CoF2(110) facet, reaction Co* + 2 F* + SiCl4(g) → Co vacancy + CoFCl(g) + SiFCl3(g) at a top Co atom (originally bonded to 5 F), simulation cell with a 1.25 nm² cross-section parallel to the surface
functional: rev-vdW-DF2//r²SCAN+rVV10
remark: r2SCAN+rVV10 missed its lab check on which materials etch; its electronic state is in doubt
overall reaction energy per removed atom: 2.33 eV

a-HfO2-coated a-InGa3Zn2O8, model's 2 O atoms bonded to two Hf, one In and one Zn in the amorphous HfO2 in a stack
functional: PBEsol on HSE06 geometries
remark: atoms' shifts narrowly missed their lab check; one small model of the interface
average initial-state oxygen 1s core-level binding energy shift with respect to the mean line position within the amorphous HfO2: 0.16 eV
lowest initial-state shift ΔEB of the O 1s level relative to its mean in the interior of the amorphous HfO2: 0.13 eV
highest initial-state contribution to the oxygen 1s binding-energy shift relative to the mean line inside the a-HfO2: 0.19 eV

bare Cu(111) surface, C atom (bonded to N and 3 C) of intact adsorbed tBuNH2, adsorbate coverage of 1.14 per nm²
functional: PBEsol ΔSCF on r²SCAN+rVV10 geometries
remark: its lab check passed, but had no case like this; the hole is probably overscreened in this small cell
EB(C 1s) (EF = 0, calibrated to one experimental line): 286.54 eV

AlH(CH3)I adsorbed on Al/Cu-terminated θ-CuAl2(101)
functional: rev-vdW-DF2
shortest adsorbate-to-substrate Al–Cu bond distance: 2.37 Å
shortest bond from adsorbate Al to surface Al: 2.78 Å
shortest adsorbate-to-substrate H–Al bond distance: 1.82 Å
shortest adsorbate-to-substrate I–Al bond distance: 2.75 Å
shortest adsorbate-to-substrate I–Cu bond distance: 3.04 Å
Al–C bond length in the adsorbate: 1.96 Å

α-quartz silica (space group P3_221, trigonal), P–B defect pair (P_Si–B_Si), total spin moment of 1 μB in the -1 charge state and 0 μB in the -2 charge state, with a metastable structure in the -1 charge state
functional: DD-r²SCAN
remark: one charge is never the lowest (negative U); the pair isn't bound at some charges; such values missed their lab check
vertical absorption energy for exciting an electron from the defect at charge -2 to the conduction band: 6.11 eV
vertical luminescence energy for valence-band hole capture, initial defect charge -2: 4.47 eV

single Sr atom on unsupported graphene with a six-carbon hole (one ring) functionalized with F, one per rim atom on all 6 rim atoms
functional: RPBE on r²SCAN+rVV10 geometries
remark: not checked against measurements; a trap on the path costs more to leave; leaving the opening costs more
activation energy for penetration of the sheet from the site where it lands: 0.08 eV

luzonite-type Ga3AlAs4, Na at an interstitial site (Na_i), chemically ordered alloy, growth conditions giving the lowest formation energy, Δμ(Na) = -0.63 eV with respect to elemental Na
functional: r²SCAN with HSE06 band edges
remark: a lower state may be missing; not checked against measurements
formation energy in the +1 charge state with the Fermi level at the valence band maximum: 0.49 eV
defect formation enthalpy with the Fermi energy at midgap: 1.33 eV

Ni (space group Fm-3m), (501) surface, unreconstructed, vicinal to (100)
functional: r²SCAN+rVV10 on rescaled PBEsol geometries
remark: not checked against measurements
electron work function: 4.78 eV
experiment: Ni (Fm-3m): work function = 5.04 eV

amorphous ternary oxide containing indium and zinc in a mole ratio of 2 to 1, O vacancy with one H 3.3 Å away (charge 0; as H on metal; the missing O was bonded to 1 In and 2 Zn; the metals nearest to the vacant site are In at 2.0 Å, In at 2.0 Å, In at 2.6 Å, In at 2.7 Å and In at 3.8 Å)
functional: HSE06 on r²SCAN geometries
remark: not checked against measurements; a learned potential made the glass; it may ionize in a larger cell; this form is never the stable one in HSE06
square root of the second central moment of the full EPR spectrum due to In, Ga and H hyperfine interactions: 242.7 mT
root-mean-square width of the entire electron spin resonance spectrum arising from indium, gallium and hydrogen hyperfine interactions (neglecting the nucleus that broadens it most): 144.7 mT
spin-density participation ratio normalised to a cell of about 170 atoms: 0.058

restructured bare (0001) surface of β-Si3N4 following adsorption of 2.7 molecules of HF per square nanometer, simulation cell with a 1.50 nm² cross-section parallel to the surface
functional: r²SCAN+rVV10
remark: a rebuilt layer, which a real surface needn't reach
mean Bader charge before modification of surface N bonded to 1 H of the added atoms: -2.25 e
mean QTAIM (Bader) atomic charge of surface N in the modified surface, 1 added H attached: -1.98 e
average initial length of the N–Si back bonds left unbroken by the modification, for surface N atoms that bond to 1 added H: 1.653 Å
dbb(N–Si), mean over intact back bonds, after modification, surface N bonded to 1 added H: 1.748 Å

IGZO (space group P2/m, monoclinic), F–Al defect pair (F_i–Al_Ga), ordered cations, spin moment of 2 μB in the +1 charge state and 1 μB in the 0 charge state
functional: DD-r²SCAN + one-dimensional multiphonon theory with HSE06 coupling
remark: the same atoms are lower as another defect; from an extrapolated curve; such values missed their lab check badly, and real capture can be far faster
direct nonradiative multiphonon hole capture cross section at room temperature, initial charge state 0: 1.2e-15 cm²

monoclinic zirconia (space group P2_1/c, monoclinic), Ta replacing Zr (Ta_Zr), net magnetization 0 μB (q = +1), 1 μB (q = 0)
functional: DFT-HSE06
remark: from an extrapolated curve; such barriers missed their lab check, and real ones can be far lower
classical electron capture barrier at charge +1 from the configuration coordinate diagram: 0.00 eV
Marcus barrier height for electron trapping at the defect with charge +1: 0.00 eV

single Au adatom at a close-packed step on vicinal Ag(100)
functional: transition-state theory on r²SCAN+rVV10
remark: this method missed its lab check on barriers
k_hop,down per path (T = 25 °C): 0.072 s⁻¹
k_hop,down per path (T = 100 °C): 36 s⁻¹
k_hop,down per path (T = 250 °C): 43000 s⁻¹
k_hop,down per path (T = 400 °C): 2.2e+06 s⁻¹

HZO (space group Pc, monoclinic), H–vacancy defect pair (H_i–V_O), O position, neighbour shell 2 Hf + 1 Zr averaging 2.11 Å, spin moment 0 μB at q = +3, 1 μB at q = +2
functional: DD-r²SCAN
remark: one charge is never the lowest (negative U); the pair isn't bound at some charges; the host also self-traps holes; such values missed their lab check
luminescence band width at 0 K for capture of a hole by the defect with charge +2: 0.50 eV

the reaction SiHCl3* → SiHCl2* + Cl* on Si-terminated tetragonal MoSi2(112) precovered with 4.0 PF3 per nm², 1.24 nm² cell
functional: harmonic transition-state theory on RPBE//rev-vdW-DF2
remark: an adsorbed state may be short-lived; the layer has a lower arrangement that the search missed; the search may have missed a lower arrangement of the layer; only an estimate, as no saddle converged; the reactant is unbound in this method, so this means little
base-10 logarithm of the forward reaction rate constant in s⁻¹ at 200 °C: -1.0
base-10 logarithm of the forward reaction rate constant in s⁻¹ at 300 °C: 1.2
base-10 logarithm of the forward reaction rate constant in s⁻¹ at 400 °C: 2.7

CdF2(111), ligand transfer F* + TiCl4 → Cl* + TiFCl3, which hands Cl to a top Cd atom (originally bonded to 7 F), 1.50 nm² cell
functional: rev-vdW-DF2//r²SCAN+rVV10
remark: not checked against measurements
binding energy of the reactant on the surface before reaction (negative if bound): -1.21 eV
ΔE_rxn (separated reactants → separated products): -0.94 eV
ΔE from separated reactants to adsorbed products, prior to desorption: -1.77 eV
desorption energy of the gaseous reaction product: 0.83 eV

hydroxylated monoclinic HfO2 (-111) facet with 2.3 terminal OH and 2.3 μ-OH groups per nm², reacted Ta(NtBu)(NEt2)3 (turned into C16H40N4Ta (with H from the slab, on O)), adsorbate coverage of 0.57 per nm²
functional: r²SCAN on r²SCAN+rVV10 geometries
remark: other products may be lower
change in the vacuum energy level from the adsorbate-free to the adsorbate-covered surface: -0.52 eV

WOCl4* → WOCl3* + Cl* on Si-terminated tetragonal WSi2(112) with 14.5 preadsorbed Si atoms/nm², 1.24 nm² of surface per periodic cell
functional: RPBE//rev-vdW-DF2
remark: this method puts whole depositions too far uphill; the surface itself rearranges; the layer rearranges into a lower form than its reference; the search may have missed a lower arrangement of the layer
reaction energy with each species adsorbed separately: -1.47 eV

cubic calcium fluoride, Ca vacancy (V_Ca), net magnetization 0 μB (q = 0), 1 μB (q = -1)
functional: HISS
remark: a lower electronic state was found; such values missed their lab check
lattice relaxation energy in charge state 0, starting from the relaxed structure of charge state -1: 3.63 eV
lattice relaxation energy in charge state -1, starting from the relaxed structure of charge state 0: 6.02 eV

hexagonal germanium dioxide, N–Hf defect pair (N_O–Hf_Ge), most stable configuration of each charge state
functional: DFT-r2SCAN
remark: the pair may not be bound; not checked against measurements
lowest eigenvalue of the elastic dipole tensor in charge state -1, with the Fermi level at the VBM (positive for lattice expansion): 1.6 eV
middle eigenvalue of the elastic dipole tensor, charge state -1, EF at the valence band maximum (positive for lattice expansion): 3.9 eV
largest elastic dipole eigenvalue at charge -1, Fermi energy at the valence-band maximum (positive if the lattice expands): 7.9 eV

amorphous multicomponent oxide with In, Ga and Zn cations in a mole ratio of 3:1:1, In atom (bonded to 5 O at 2.07 to 2.18 Å), defect-free quenched configuration #6
functional: HSE06 on r²SCAN geometries
remark: such values missed their lab check, which had only other elements; a learned potential made the glass
C_Q(¹¹⁵In): 122 MHz

InF3 + GeH4 → InHF2 + GeH3F ligand-exchange transition state in the gas phase, S = 0 pathway
functional: ωB97X-D3(BJ)
length of the forming Ge–F bond: 2.04 Å
Mayer bond order of the forming Ge-F bond: 0.40

reaction IrCp(CO)2* + H* → Ir(CO)2* + CpH* on Ir(211) precovered with 5.5 H per nm², 1.82 nm² of surface per periodic cell
functional: optB88-vdW//rev-vdW-DF2
remark: the same calculation in rev-vdW-DF2 missed its lab check on clean surfaces' barriers; the clean surface's value is doubtful; the barrier may be too low, as DFT didn't follow the whole path; only an estimate, as no saddle converged; the clean surface's cell may differ in width
ETS(covered) − ETS(clean), both relative to the gas phase: 1.77 eV

OH/H-terminated Si(100)-(2×1) (one of each per dimer, all OH on the same side of the dimer row), band of the Si-O stretch of O bonded to Mo and Si (mixed with the Mo-O stretch of O bonded to Mo and Si; one mode per cell) at the reacting site before the step O-H* + O-MoO2Cl* → (O)2MoO2* + HCl (earlier: MoO2Cl2 binds at O-H and loses Cl as HCl), cell covering 1.2 square nanometres
functional: DFT-PBEsol
remark: not checked against measurements; another conformer than in r2SCAN+rVV10; rough, from few k-points
integrated IR absorption intensity per cell, summed over both in-plane polarisations: 0.6 km/mol